An Al-site vacancy in wurtzite aluminium nitride (P63mc) (charge -2, spin 1/2, about Cs symmetry, nucleus: Al with 4 N at 1.86 to 1.90 Å, 1.88 Å from the atom with the most spin) was studied in DD-PBE0 on HSE06 geometries (remark: the isotropic part lacks core polarization), where its isotropic ²⁷Al hyperfine coupling a equals -25.7 MHz and its axial ²⁷Al hyperfine coupling b (A∥ = a + 2b) equals 1.20 MHz.